r2SCAN with hybrid band edges gives an InP channel with an a-Al0.9Mg0.1O1.45 dielectric (remark: a learned potential made the glass; this method failed its lab check) a conduction band offset (barrier for electrons) of 2.749 eV and a valence band offset (barrier for holes) of 3.005 eV.

r2SCAN+rVV10 predicts that Fm-3m ScS(100) on I-42d MgGeAs2(001) (remark: this method failed a lab check: work of separation) has an interface separation energy of 1.04 J/m².

r²SCAN gives the interface between Au and GaN(0001) a specific interfacial energy of 1.05 J/m².

r2SCAN+rVV10 with HSE06 band edges predicts that fluorite CaF2(111) on top of monoclinic As2Te3(100) has a valence band offset of CaF2 with respect to As2Te3 of -4.71 eV and a conduction band offset of CaF2 with respect to As2Te3 of 4.12 eV.